According to r2SCAN meta-GGA, Fe2RhAu2 (#139) (remark: the magnetic order is undecided) has a magnetic moment of 1.5 μB per atom. At the r2SCAN meta-GGA level, TiW2C2 (#166) shows a volume of 11 A^3/atom. At the r2SCAN+rVV10 level, CsMg5H11 (#4) shows a magnetic moment of 0.0 μB per atom. According to an estimate of Ce³⁺'s light (r2SCAN+U ΔSCF and a learned potential's force constants), RbBa2Sr2Ca2H5S4 (#68) (site: Sr) has an estimated Stokes shift of the Ce³⁺ emission of 0.22 eV and an estimated FWHM of each of the two Ce³⁺ emission bands at 300 K of 184 meV. At the r2SCAN+rVV10 level, HfW3Cl10 (#12) shows a theoretical electronic band gap of 3.2 eV. According to HSE06 hybrid DFT, MgPt2Ga2 (#164) has a volume of 17 A^3/atom. At the r2SCAN meta-GGA level, Ti3BN (P21/m) shows a volume of 12 A^3/atom. At the r2SCAN+U level, Sr2TbMoO6 (#12) shows a volume of 14 A^3/atom.